| Crystal | Space group | System | Method | Remark | E_f [eV] |
|---|---|---|---|---|---|
| Sr2Pd4CuGe3 | #115 | neutral V_Pd (site 2 of 3), 30-atom supercell, referenced to the pure elements | r2SCAN+SOC | doubtful: it includes the strain energy of another functional's geometry | 1.6 |
| Mo8P5 | Pm | neutral Mo vacancy (site 5 of 8), 26-atom cell, Mo-rich | DFT (PBEsol) | - | 1.5 |
| TaRhCoZn | I-4m2 | neutral Co-on-Rh antisite, 32-atom cell, from the pure elements | DFT (r2SCAN) | - | 1.0 |
| Fe2CoAl4 | #139 | neutral V_Fe, 28-atom supercell, referenced to the pure elements | hybrid DFT (HSE06) | doubtful: it includes the strain energy of another functional's geometry | -0.1 |
| Nb11W5 | #221 | neutral V_W (site 2 of 3), supercell size: 32 atoms, chemical potential limit: W-rich | PET-OMAD-S (machine-learned potential) | - | 2.7 |
| Bi3InS6 | #36 | neutral V_Bi (site 1 of 2), 40-atom supercell, referenced to the pure elements | vdW-DF-cx | doubtful: it includes the strain energy of another functional's geometry | 3.8 |
| NbMo2Se4Te2 | - | neutral V_Mo (next to 6 Se) in a sheet, 27-atom supercell, referenced to the pure elements | WC | doubtful: it includes the strain energy of another functional's geometry | 4.4 |
| aureolin (K3CoN6O12) | - | neutral V_N, 44-atom supercell, referenced to the pure elements | DFT (r2SCAN) | - | 1.2 |
| Ti3Ta2Nb2Ru7 | #6 | neutral V_Ta (site 1 of 2), 28-atom supercell, referenced to the pure elements | DFT (PBEsol) | - | 2.3 |
| K2NbRuO6 | #225 | neutral V_Nb, 40-atom supercell, referenced to the pure elements | DFT (PBEsol) | doubtful | 10.1 |
| Ir2Al3 | P-3m1 | neutral Al vacancy (6-fold site), 45-atom cell, Al-rich | DFT (r2SCAN) | - | 3.2 |
| ScNi8Au3 | #160 | neutral Sc_Au (next to 3 Au, 12 Ni and 1 Sc), 36-atom supercell, referenced to the pure elements | vdW-DF-cx | doubtful: it includes the strain energy of another functional's geometry | -2.5 |
| BaOsBiO6 | #149 | neutral Bi_i, 27-atom supercell, referenced to the pure elements | DFT (r2SCAN) | doubtful | 1.1 |
| Ca2BiSbO6 | #146 | neutral Bi_i, 40-atom supercell, referenced to the pure elements | DFT (r2SCAN) | - | 5.1 |
| Ti2Ni-type Hf2Rh | - | neutral V_Rh, supercell size: 24 atoms, chemical potential limit: Rh-rich | MS-B86bl | doubtful: it includes the strain energy of another functional's geometry | 3.3 |
| TiMo3S5Se3 | Cm | neutral Se-on-S antisite (site 2 of 5), 24-atom cell, from the pure elements | rVV10 | - | 0.5 |